When CoPt2Pd2 [I4/mmm] (at 5 GPa) is calculated with DFT-PBEsol, the net magnetization is 0.6 μB per atom.
When ZnPd2In [Fm-3m, cubic] is calculated with DFT-PBEsol, the elastic constant C44 is 62.52 GPa and the Poisson's ratio (Hill) is 0.430.
When Pt3NiGe4 [Pm] is calculated with DFT-r2SCAN, the cell volume per atom is 16 A^3/atom.
When BaCaRuGaO6 [F-43m, cubic] is calculated with SCAN (remark: not the ground state), the electron effective mass m* is 1.14 m₀.
When Nb2RuAg3 [P63/mmc, hexagonal] is calculated with HISS, the calculated band gap is 0.0 eV.
We ran SCAN on TiVGe [I4/mmm, tetragonal] and found that its average DOS within approximately ±0.2 eV of the Fermi level is 0.521 states/eV per atom.
When Hg3Cd3SSe5 [P3m1, trigonal] is calculated with PET-MAD-S 1.6 (machine-learned potential), the formation enthalpy is -0.5 eV per atom.
We ran PET-OMat-S (machine-learned potential) on Zr4W [I4/m, tetragonal] and found that its elastic constant C44 is 19.66 GPa, its Poisson's ratio (Hill) is 0.375, its longitudinal acoustic velocity (polycrystalline average) is 3.767 km/s, its transverse elastic wave velocity in the polycrystal is 1.685 km/s and its θD from elastic constants is 203.0 K.
When Zr4S2Se5Te [P3m1, trigonal] (-1% isotropic strain within the (0001) plane) is calculated with SOGGA, the average DOS within approximately ±0.4 eV of the Fermi level is 0.208 states/eV per atom.
When NaLaTa2O6 [Fm-3m] is calculated with MACE-MPA-0 (machine-learned potential), the bulk modulus K is 207 GPa.
When CoNi2In3 [P4/mmm, tetragonal] is calculated with LAK, the net magnetization is 0.3 μB per atom.
When bismuth monotelluride [Fm-3m, cubic] ((001) in-plane biaxial strain of +1.5%, no out-of-plane cell relaxation) is calculated with PET-OMat-S (machine-learned potential), the energy relative to the unstrained structure is 5.085 meV/atom and the mean in-plane stress (negative in compression) is 1.305 GPa.